DFT results

Calculations on Mg2ZnHgSe2Te2 (Amm2) with GGA-PBEsol (remark: doubtful) yield an average high-frequency dielectric constant of 7.885 and a long-wavelength index of refraction (isotropic average) of 2.808.